Computed values

InSe, sheet
functional: PBE
mh* (harmonic average over directions): 0.667 m0

RbFeBr4 (P4/mmm)
functional: HSE06
highest spin moment of any atom: 3.915 μ_B

Ag₅In₄Sn (Cm, monoclinic), under biaxial strain of -1% in the (010) plane
functional: r2SCAN+D3(BJ)
calculated band gap: 0.00 eV

ordered W₀.₁₂₅Mo₀.₈₇₅ (P2/m, monoclinic)
functional: LDA
atomic volume: 15.2 Å³ per atom

Cs₄ZnCl₆ (Im3̄m, cubic), 4.5 GPa
functional: PBEsol
a-axis length: 8.900 Å
ρ_calc: 3.814 g/cc
average nearest-neighbour interatomic distance: 2.737 Å
smallest first-neighbour distance of cesium: 3.158 Å
longest Cs bond length in the first coordination shell: 3.158 Å
relative volume change: -19.99 %

ordered RbTa₀.₅Nb₀.₅O₃ (P4/mmm, tetragonal)
functional: PBEsol
bulk modulus: 194 GPa

Cd₃SeTe₂ (Imm2, orthorhombic), under biaxial strain of +0.75% in the (001) plane
functional: PBEsol
mh* (harmonic average over directions): 0.127 m0
energy relative to the unstrained structure: 0.377 meV atom⁻¹
⟨σ∥⟩ (tension positive): 0.299 GPa

Cd₃BeS₂Se₂ (P3m1, trigonal)
functional: PBE
heat of formation: -0.61 eV atom⁻¹

titanium disulphide (P6₃/mmc, hexagonal)
functional: GFN1-xTB (tight binding)
D(E) averaged from about 0.2 eV below to about 0.2 eV above EF: 0.431 states/eV per atom
energy relative to the Fd3̄m phase: 96.48 meV atom⁻¹

NbHfTe4 (P-6m2)
functional: rev-vdW-DF2
ρ_calc: 7.581 g/cc
average nearest-neighbour interatomic distance: 2.852 Å
a-axis length: 3.777 Å
c: 13.86 Å
mean bond length between the Hf site and its 6 nearest neighbours: 2.877 Å

SiGe (P-6m2), -1.5% biaxial strain in the (10-10) plane, other dimensions held
functional: PBEsol
lowest optical phonon frequency at Γ (imaginary shown as negative): 57.64 1/cm

cubic aluminium nitride (F4̄3m, cubic), uniaxial strain ∥ [001]: +1%
functional: CHGNet 0.3.0+D3(BJ) (machine-learned potential)
energy relative to the unstrained structure: 0.458 meV atom⁻¹
σ (uniaxial, tension positive): 1.091 GPa

sodium tetrathiophosphate (I4̄3m, cubic), uniaxial strain ∥ [111]: +3%
functional: optB88-vdW
energy relative to the unstrained structure: -0.579 meV atom⁻¹
σ (uniaxial, tension positive): -0.291 GPa

germanium(II) selenide, ultrathin sheet
functional: HSE06@PBE
calculated direct gap Eg,dir: 1.558 eV

W₅Co (Cmmm, orthorhombic)
functional: r2SCAN+rVV10
total magnetic moment per atom: 0.38 μB/atom

In6P5As (C222), +1% biaxial strain in the (001) plane
functional: GFN1-xTB (tight binding)
energy relative to the unstrained structure: 1.152 meV atom⁻¹
⟨σ∥⟩ (tension positive): 0.698 GPa

SrGaSnH (P3m1, trigonal)
functional: r2SCAN
lowest optical phonon frequency at Γ (imaginary shown as negative): 102.9 1/cm

caesium lead triiodide (Pm3̄m, cubic), fixed CsPbBr₃ cell
functional: PW91
mh* (harmonic average over directions): 0.068 m0

Sn₃Te₂ (P2₁/m, monoclinic)
functional: PBEsol
D(E) averaged from about 0.2 eV below to about 0.2 eV above EF: 0.349 states/eV per atom

InSbSe₂Te (R3m, rhombohedral)
functional: PBE+D3(BJ)
isotropic shear modulus μ (Hill approximation): 14.06 GPa
VRH-averaged elastic modulus E: 37.52 GPa
stiffness matrix element C11: 78.71 GPa
stiffness matrix element C12: 35.00 GPa
stiffness matrix element C13: 24.99 GPa

CrMoC₂ (P4/mmm, tetragonal), fixed CrTaC₂ cell
functional: PBEsol
stiffness matrix element C12: 173.4 GPa
stiffness matrix element C13: 102.5 GPa
stiffness matrix element C33: 547.0 GPa
stiffness matrix element C44: 105.6 GPa
highest spin moment of any atom: 1.957 μ_B

cubic PbZrO3 (Pm-3m)
functional: rSCAN
calculated direct gap Eg,dir: 2.862 eV

Zn3Al2SnO8 (Cm)
functional: r2SCAN
atomic volume: 10.7 Å³ per atom

Mo₃Zr₂N₅ (R3̄m, rhombohedral)
functional: LDA
D(E) averaged from about 0.2 eV below to about 0.2 eV above EF: 0.489 states/eV per atom